DFT results

formula & space group & case & method & remark & result & experiment \\
\hline
hexagonal titanium nitride & P6$_3$/mmc & O replacing N, 1/18 substitution & GGA-PBEsol & - & electronic density of states near the Fermi level (within about 0.4 eV) 0.379 states/eV per atom & - \\
ordered W$_{0.5}$Mo$_{0.5}$Te$_2$ & - & nanosheet & HSE06@PBE & - & electron affinity (EA) 3.23 eV & - \\
rhombohedral CdN$_2$Zr & R$\bar{3}$m & - & GGA-PBEsol & - & lattice parameter along the a axis 3.308 angstrom; unit-cell edge length c 16.06 angstrom & - \\
orthorhombic MoNbSe$_8$W$_2$ & Pmm2 & neutral Se vacancy (site 1 of 4), 24-atom simulation cell & PBE+D3(BJ) & - & average outward displacement of the defect's nearest neighbors -0.067 angstrom; maximum atomic displacement in the host lattice 0.094 angstrom & - \\
Li5NCl2 & R-3m & Si substituting for N, 1 in 4 & r²SCAN & - & lattice parameter along the a axis 3.750 angstrom; unit-cell edge length c 29.35 angstrom; average distance from the dopant site to its 8 nearest neighbors 2.404 angstrom; volume change per atom 10.08 % & - \\
rhombohedral Co$_6$Fe & R$\bar{3}$m & (11$\bar{2}$0)-oriented surface, d$_{slab}$ = 4.9 Å & GGA-PBEsol & - & electron work function 4.45 eV & - \\
ordered InI$_{0.25}$Cl$_{0.75}$ & - & nanosheet & vdW-DF-cx & - & calculated E$_{gap}$ 2.07 eV & - \\
rhombohedral ordered In$_{0.4}$Ga$_{0.4}$Al$_{0.2}$Sb & R3m & (11$\bar{2}$0)-oriented surface, d$_{slab}$ = 6.8 Å & revTPSS & doubtful: the gap is so narrow that the bands may be crossed or inverted & calculated E$_g$ (direct) 0.442 eV & - \\
PtGe2 & Pnnm & neutral Pt vacancy, 24-atom cell, Ge-rich & revPBE & doubtful: it includes the strain energy of another functional's geometry & ΔE$_f$ 1.07 eV & - \\
potassium nitrate phase IV & - & (0 1 0)-oriented surface, d$_{slab}$ = 5.3 Å & DFT-LDA & - & surface formation energy 0.32 J m⁻² & - \\
manganese(II) oxide & - & thin film exposing the (001) face, ≈11 Å thick, Mn → Fe substitution at the outermost Mn sites & GGA-PBEsol & - & electronic density of states near the Fermi level (within about 0.2 eV) 0.773 states/eV per atom; spin polarization P close to the Fermi level -19.60 %; maximum atom-resolved spin moment 3.956 μB & - \\
2H epsilon-gallium selenide & - & neutral Ga antisite on the Se site (site 1 of 2), Ga-rich environment, 32 atoms per supercell & PBE+D3(BJ) & - & ΔE$_f$ 1.74 eV & - \\
orthorhombic NbO$_4$W & Cmmm & - & PET-MAD-S 1.6 (machine-learned potential) & without LO-TO splitting & highest Γ-point phonon frequency 713 cm-1 & - \\
ZrO2 & - & (100) film, about 8 Å thick, with S for the outermost O & GGA-PBE & - & electron affinity (EA) 5.10 eV & - \\
monoclinic ordered PbS$_{0.5}$Se$_{0.25}$Te$_{0.25}$ & P2/m & neutral Pb antisite on the S site (site 1 of 2), 32-atom simulation cell & r²SCAN & - & calculated HOMO-LUMO energy gap ΔE$_{HL}$ 0.000 eV & - \\
rhombohedral LaMg$_2$O$_6$Ta & R$\bar{3}$ & Ba replacing La, 1/4 substitution & MACE-MPA-0 (machine-learned potential) & - & substitution energy E$_{sub}$ 2.70 eV & - \\
zinc-blende beryllium selenide & F$\bar{4}$3m & - & GGA-PBEsol & - & lattice parameter along the a axis 5.135 angstrom & a = 5.139 Å (sphalerite, 298 K) \\
B20 NiSi & P213 & (110) surface, 9.5 Å film & r2SCAN+rVV10 & - & electronic density of states near the Fermi level (within about 0.2 eV) 0.372 states/eV per atom & - \\
hexagonal titanium monosulfide & P$\bar{6}$m2 & Pb replacing Ti, 1/18 substitution & PET-OMat-S (machine-learned potential) & - & substitution energy E$_{sub}$ 5.03 eV & - \\
orthorhombic AlF$_7$Na$_2$Ni & Imma & - & r²SCAN & - & maximum atom-resolved spin moment 1.724 μB & AlF7Na2Ni (phase not stated): ordered moment 1.1 μB (for Ni, 4.2 K, neutron diffraction) \\
rhombohedral In$_2$LaO$_6$Sc & R3 & - & WC & doubtful: it includes the strain energy of another functional's geometry & ΔE$_{mix}$ vs. R3 In$_3$ScO$_6$ and R3 La$_3$ScO$_6$ -3.526 meV atom⁻¹ & - \\
rutile-type silica & - & (1 1 0)-oriented surface, d$_{slab}$ = 11.9 Å & PBE+D3 & doubtful: it includes the strain energy of another functional's geometry & surface formation energy 1.62 J m⁻² & SiO2 (phase not stated): mean surface energy 0.287 J/m² (surface free energy in vacuo) \\
LaB4C2 & Amm2 & Cl substituting for C, 1 in 8 & GGA-PBEsol & - & electronic density of states near the Fermi level (within about 0.4 eV) 0.129 states/eV per atom & - \\
cuprite cuprous oxide & - & neutral Cu vacancy, O-rich environment, 24 atoms per supercell & MACE-MPA-0+D3(BJ) (machine-learned potential) & - & ΔE$_f$ -0.50 eV & - \\
monoclinic C$_3$Cd$_2$MgN$_6$ & C2/m & - & DFT-LDA & doubtful: it includes the strain energy of another functional's geometry & E$_{form}$ -0.32 eV per atom & - \\
cobalt & - & thin film exposing the (111) face, ≈8 Å thick, Co → Ru substitution at the outermost Co sites & DFT-LDA & - & calculated E$_{gap}$ 0.00 eV & - \\
MnBi2Te4 & R-3m & sheet, 2 layers & SCAN & - & net magnetic moment μ 0.71 μB per atom & - \\
monoclinic In$_3$SSe$_2$ & Cm & - & HSE06@PBE & - & calculated E$_g$ (direct) 1.104 eV & - \\
2H-LiNbS$_2$ & P6$_3$/mmc & neutral Li antisite on the Nb site, 32-atom simulation cell & GGA-PBE & - & calculated HOMO-LUMO energy gap ΔE$_{HL}$ 0.000 eV & - \\
monoclinic MoPt$_4$V & C2/m & (1 0 0)-oriented surface, d$_{slab}$ = 4.2 Å & GGA-PBE & - & mean distance to the closest neighbouring atom 2.730 angstrom; z$_{max}$ − z$_{min}$ of the slab's atomic positions 2.774 angstrom; minimum nearest-neighbour distance 2.724 angstrom & - \\
Cs2CoNiCl6 & P-3m1 & neutral Cl vacancy, 30-atom cell, from the pure elements & GGA-PBE & - & ΔE$_f$ 1.76 eV & - \\
orthorhombic Ag$_2$F$_5$Na$_3$ & Immm & (0 1 0)-oriented surface, d$_{slab}$ = 9.7 Å & GGA-PBE & - & E$_{vac}$ − E$_{VBM}$ 5.01 eV & - \\